Calculated properties

Q: What does transition-state theory on HSE06-D3(BJ)//r2SCAN+rVV10 with a CCSD(T) cluster correction give for the reaction O-Si(SiCl3)Cl2* + H2 → O-SiH(SiCl3)Cl* + HCl (co-reactant's ligand exchange; following O-H* + Si2Cl6 → O-Si(SiCl3)Cl2* + HCl; the grafted Si is bonded to one O of the surface; SiCl3 = trichlorosilyl) on α-cristobalite SiO2(101) surface with 4.9 single silanol groups/nm² (1.63 nm² cell) (remark: r2SCAN+rVV10 missed its lab check on barriers)?
A: The log10 of the rate of crossing the barrier in s⁻¹ (from the gas at 1 Torr, per free site, 100 °C) is -26.1, the log10 of the rate of crossing the barrier in s⁻¹ (from the gas at 1 Torr, per free site, 200 °C) is -19.8, the log10 of the rate of crossing the barrier in s⁻¹ (from the gas at 1 Torr, per free site, 300 °C) is -15.6 and the log10 of the rate of crossing the barrier in s⁻¹ (from the gas at 1 Torr, per free site, 400 °C) is -12.7.